First-principles data

- outward boron transport at the MoSi2(112) surface (tetragonal phase, Si termination), boron at 1.2 atoms/nm², resurfacing from the most favorable site at most 2.15 Å deep to the most favorable surface site: rev-vdW-DF2 + harmonic transition-state theory (remark: not checked against measurements) log10 of the rate constant in s⁻¹ (200 °C) 3.6, log10 of the rate constant in s⁻¹ (300 °C) 5.3, log10 of the rate constant in s⁻¹ (400 °C) 6.4